Calculated properties

According to ωB97M-V//PBE0-D3(BJ), the gas-phase reaction ZnMe(nBu) → ZnHMe + C4H8 (C4H8: 1-butene) (remark: not checked against measurements) has a reaction enthalpy change, ΔH_rxn (298 K) of 92.2 kJ mol⁻¹, a Gibbs free energy of reaction at 298 K and 1 bar of 52 kJ mol⁻¹, a Gibbs free energy of reaction at 500 K and 1 bar of 22 kJ mol⁻¹ and a Gibbs free energy of reaction at 700 K and 1 bar of -9 kJ mol⁻¹. According to HSE06 ΔSCF on r2SCAN+rVV10 geometries, an O atom (in C5MoO5; bonded to C; O-C 1.14 Å) of reacted Mo(CO)6 (split into C5MoO5 (on Si) and CO (on Si)) on clean Si(100)-p(2×2) with buckled dimers (adsorbate coverage of 0.85 per nm²) (remark: its lab check passed, but had no case like this; other products may be lower; less sure, as electrons probably drifted into a level that the hole pulls down) has an O 1s BE (vs. E_vac of the adsorbate-free surface, one-point calibration to experiment) of 538.79 eV. According to RPBE on r2SCAN geometries, substitutional P solute on the Re site at the (0001) deformation fault (I2) in Re (#194) (remark: not checked against measurements; the reference site may not be converged) has a segregation energy at the site closest to the fault plane (negative = bound) of 0.391 eV and a segregation energy at the lowest-energy site near the fault (negative = bound) of 0.030 eV. At the HSE06 ΔSCF on r2SCAN geometries level, the metal atom (of those within 4 Å) whose 1s level changes most at an O vacancy (charge +2) in amorphous InGaZnO4 of low density (5.24 g/cm³) (remark: not checked against measurements; a learned potential made the glass; without the cell's charged background, about 0.2 eV higher per unit of positive charge; some sites aren't minima in HSE06; some sites include a lasting rearrangement of the glass) shows a mean In 3d core-level binding-energy shift over 5 In sites (relative to the In mean in the defect-free film) of 0.73 eV, an In 3d CLS (min. of 5 In sites, site BE minus average In BE in the defect-free film) of 0.36 eV and an In 3d core-level shift (CLS) from the mean In 3d BE of the defect-free film, maximum across the 5 sites that are In of 1.33 eV. According to DD-PBE0 on HSE06 geometries, N on the Ga site (N_{Ga}) in wurtzite GaN (#186) (charge +1, spin 1/2, about C3v symmetry, nucleus: N with 3 Ga at 1.87 Å, 2.5 Å from the atom with the most spin) has an a_iso(¹⁴N) of 30.2 MHz, a dipolar hyperfine coupling T of ¹⁴N (A∥ = A_iso + 2T) of 10.4 MHz, an e²Qq/h (¹⁴N) of -0.65 MHz and a spin density integrated over the atom's Voronoi cell of 0.210 electrons. According to scalar-relativistic Hartree-Fock, a neutral Br atom interacting with a neutral Bi atom in vacuum (lowest potential curve found, separated-atom asymptote set to zero) (remark: not checked against measurements) has an interatomic potential at 0.35 Å of 9955.5 eV, an interatomic potential at 0.4 Å of 6888.5 eV, an interatomic potential at 0.45 Å of 4858.2 eV, an interatomic potential at 0.5 Å of 3467.2 eV, an interatomic potential at 0.6 Å of 1886.9 eV and an interatomic potential at 0.7 Å of 1110.3 eV. At the ωB97M-V/SMD//B3LYP-D4 level, the aqueous cleavage of the Si-O bond of Si(OH)3-OGa(OH)2(H2O) (a cluster model of a silicate of Ga) by HF with H3O⁺ (3 further explicit waters, etchant at 1 mol/L, its parts already together, associative path) (remark: this method missed its lab check; includes the metal's uptake of water; the metal may hold too few waters; forms with a further bridge, which can be much lower, were left out) shows a ΔG_RC relative to isolated reactants (T = 25 °C) of -21.4 kJ mol⁻¹, a relative Gibbs energy of TS1 (Si-F bond forming and H transfer, 25 °C, separated reactants taken as zero) of 30.6 kJ mol⁻¹, a relative Gibbs energy of intermediate 1 (adduct, 25 °C, separated reactants = 0) of 20.5 kJ mol⁻¹, a free energy of the second transition state (2 hydrogen transfers) with respect to the isolated reactants at 25 °C of 20.8 kJ mol⁻¹, a ΔG(separated reactants → adduct Int2) at 25 °C of -0.4 kJ mol⁻¹ and a free energy at 25 °C of the third activated complex (2 hydrogen transfers) with the separated reactants taken as zero of 16.8 kJ mol⁻¹. According to DD-RSH-CAM, Ta on Ti's site in tetragonal BaTiO3 (P4mm) (remark: the perfect host is probably unstable at 0 K; this method missed its lab check on levels) has a ZPL (h⁺ capture at q = 0) of 3.56 eV, a relaxation energy for hole capture in charge state 0 of 1.11 eV, a mean phonon energy of the q → q + 1 hole-capture transition with q = 0 of 84 meV, a Huang–Rhys factor (lower bound) for hole capture in the 0 charge state of 13.1, a classical activation energy for non-radiative capture of a hole by the defect with charge 0 of 1.36 eV and a PL peak position for radiative hole capture by the 0 charge state of 2.45 eV.